First-principles data

At the HSE12 level, the Zn$_3$NiPt (001) surface (space group #15) (8.6 Å film) shows an electron work function of 4.76 eV.
According to DFT-r2SCAN, the neutral nitrogen self-interstitial (N$_{i}$) in Zr$_3$ScY$_2$N$_6$ (space group #12) (36-atom cell) has a density of states within about 0.4 eV of the Fermi energy of 0.239 states/eV per atom.
According to DFT-HSE06, a substitutional phosphorus impurity at the sulfur site (P$_{S}$) (site 2 of 4) in Cd$_8$S$_4$SeTe$_3$ (space group #6) (1 in 8) has a ΔE$_{sub}$ of 2.28 eV.
According to DFT-r2SCAN, the InAuPd$_4$ (100) surface (space group #12) (16.8 Å film) has an average nearest-neighbor distance ⟨d$_{NN}$⟩ of 2.772 Å, a height difference between the highest and lowest nuclei in the film of 15.31 Å and a minimum nearest-neighbour distance of 2.723 Å.
According to DFT-r2SCAN, the Mo$_3$Nb$_2$Ti (010) surface (space group #38) (11.4 Å film) has a surface energy per unit area of 2.54 J/m^2.
At the rVV10 level, an atomically thin sheet of Sn$_2$MgO$_3$ (space group #59) (1 layer) shows an energy of cleavage of 0.31 J/m^2.
At the DFT-r2SCAN level, a neutral Cd vacancy in Cd3Sn3WO12 (space group R3) (38-atom cell) shows a net spin magnetisation per cell of 2 μB and a highest spin moment of any atom of 0.702 μB.
According to DFT-PBEsol, Zn$_2$Au$_2$Pd$_5$ (space group #12) has a density of states within about 0.2 eV of the Fermi energy of 0.455 states/eV per atom, a Hill-averaged shear modulus G$_H$ of 52.14 GPa, a Young's modulus E in the Hill approximation of 142.4 GPa, a Poisson's ratio (Hill) of 0.366, a polycrystalline longitudinal elastic wave velocity v$_l$ of 4.322 km/s and a polycrystalline transverse sound velocity of 1.988 km/s.
According to v2-sregTM, the neutral aluminum self-interstitial (Al$_{i}$) in AlPd$_2$Sc$_4$ (space group #166) (28-atom cell) has a density of states within about 0.4 eV of the Fermi energy of 0.797 states/eV per atom.
At the optB88-vdW level, BiNb$_9$S$_{17}$ (space group #160) shows a density of states within about 0.4 eV of the Fermi energy of 0.495 states/eV per atom.
According to MACE-MPA-0 (machine-learned potential), a neutral missing gallium atom (v$_{Ga}$) (site 1 of 3) in Ga$_4$Ni$_3$IrY$_2$ (space group #115) (30-atom cell, from the pure elements) has a formation energy E$_f$ of 1.75 eV.
At the vdW-DF2 level, the neutral indium self-interstitial (In$_{i}$) in AlIn$_7$Sb$_8$ (space group #38) (32-atom cell, from the pure elements) (remark: doubtful: it includes the strain energy of another functional's geometry) shows a formation energy E$_f$ of 2.41 eV.